First-principles data

formula	space group	system	method	electron affinity (EA) [eV]
(11-20) YAlN2 surface	P3m1, trigonal	6.9 Å thick	DFT-PBE	1.94